crystal	space group	method	remark	magnetic moment [μ_B/atom]
Ag$_3$CuScDy	P4mm, no. 99	r²SCAN	4f moments left out	0.00
CsCu2Se2	Pmm2	r²SCAN	-	0.00
CaGeN2	I-42d	LDA	-	0.00
Ru$_2$ScLu	Fm$\bar{3}$m, no. 225	r²SCAN	-	0.00
TiOI	Pmmn, no. 59	rev-vdW-DF2	-	0.00
PdK$_2$H$_3$	Cmcm, no. 63	r2SCAN+rVV10	-	0.00
PdBeNaBr$_5$	Pm, no. 6	r2SCAN+rVV10	-	0.00
zinc tetracyanoplatinate	P4$_2$/mcm, no. 132	r2SCAN+rVV10	-	0.00
La$_3$P$_2$	Immm, no. 71	r2SCAN+rVV10	the magnetic order is undecided	0.06
NaSr3TaO6	R-3c	r²SCAN	-	0.00
ZrK$_2$S$_3$	Cmc2$_1$, no. 36	r2SCAN+rVV10	-	0.00
SnHgLi$_2$Se$_4$	I$\bar{4}$, no. 82	HSE06	-	0.00
BeLiB$_2$N$_3$	Cm, no. 8	PBE	-	0.00
silver tungsten sulfide	I$\bar{4}$2m, no. 121	r2SCAN+rVV10	-	0.00
MgZnGe2O6	R3	HSE06	-	0.00
CuIrLi$_2$	Pmmm, no. 47	r²SCAN	the magnetic order is undecided	0.06